compound & symmetry & system & theory & remark & result \\
\hline
HCN(ads) → CN(ads) + H(ads) on the Ir(111) surface & - & - & rev-vdW-DF2 & this method missed its lab check & activation barrier relative to the adsorbed reactant 1.06 eV; TS energy vs. gas-phase reactant -0.36 eV \\
Pt single atom on pristine 1H-phase WSe$_{2}$ monolayer, free-standing & - & - & rev-vdW-DF2 on r2SCAN+rVV10 geometries & the same calculation in r2SCAN+rVV10 missed its lab check & binding energy at the most stable site, relative to the free atom (positive = bound) 2.66 eV; E$_{TS}$ − E$_{free}$ atom for penetration through the sheet -0.08 eV \\
PZT 50/50 & R3m, no. 160 & $\mathrm{Cu_{Ti}}$ defect & HSE06 & this method missed its lab check on levels & ZPL energy for hole capture by the -3 charge state 2.59 eV; E$_{rel}$ (h⁺ capture at q = -3) 1.58 eV; average phonon energy ⟨ħω⟩ for hole trapping at a defect of charge -3 34 meV; classical energy barrier for hole capture by multiphonon emission at charge -3 0.16 eV; photoluminescence peak energy for radiative recombination of a valence-band hole with the defect in charge state -3 1.01 eV; emission FWHM at room temperature for hole capture in charge state -3 0.72 eV \\
M-phase (P21/c) HfO$_{2}$ (011) film with 8 layers of metal ions and vacuum on both sides & - & with 2 × (O replaced by 2 F) on each face per 37 Å² cell & r2SCAN+rVV10 & not checked against measurements & bond length averaged over cation layer 1 as counted from each of the two surfaces 2.053 Å; bond length averaged over cation layer 2 as counted from each of the two surfaces 2.112 Å; bond length averaged over cation layer 3 as counted from each of the two surfaces 2.121 Å; bond length averaged over cation layer 4 as counted from each of the two surfaces 2.123 Å \\
bare W(110) & - & C atom (bonded to 3 H and C; C-C 1.50 Å) of intact adsorbed acetone, coverage 0.88 per nm² & r2SCAN ΔSCF on r2SCAN+rVV10 geometries & its lab check passed, but had no case like this & C 1s binding energy (referenced to the Fermi level, calibrated to one measured line) 284.60 eV \\
O⁻ production by DEA to gas-phase SeO$_{2}$(OH) with SeO(OH) as the neutral fragment & - & - & r2SCAN-D4//ωB97X-D3(BJ) & not checked against measurements & thermochemical threshold at 0 K 1.29 eV \\
unpassivated silicon (100) in the p(2×2) tilted-dimer structure & - & surface Si atom (bonded to 4 Si, and to Ti of the adsorbate; 1.6 Å below the adsorbate-free surface's top heavy atom) beside reacted TiI4 (split into I3Ti (on Si) and I (on Si)), coverage 0.85 per nm² & HSE06 ΔSCF on r2SCAN+rVV10 geometries & its lab check passed, but had no case like this; other products may be lower & Si 2p3/2 binding energy (referenced to the vacuum level of the adsorbate-free surface, calibrated to one measured line) 104.28 eV; Si 2p3/2 chemical shift referenced to the substrate's own Si 2p3/2 line -0.01 eV \\
fcc copper & - & - & r2SCAN + Boltzmann transport & - & carrier mean free path of the electrons at 295 K, as the ρλ product over the electron-phonon resistivity 39.6 nm; electronic mean free path at 295 K, weighted by contribution to the current 40.8 nm \\